Calculated properties

formula	space group	case	method	remark	⁹¹Zr dipolar hyperfine term T (A∥ = a_iso + 2T) [MHz]
quartz (SiO2)	No. 154	lithium interstitial defect complexed with silicon-site zirconium (Li_i–Zr_Si), charge 0, spin 1/2, about C2 symmetry, nucleus: Zr with 4 O at 1.95 to 2.08 Å, part of the defect and with the most spin	DD-PBE0 on HSE06 geometries	hardly checked against measurements for such a metal; the orbital term is left out, and may be large; the isotropic part lacks core polarization	14.6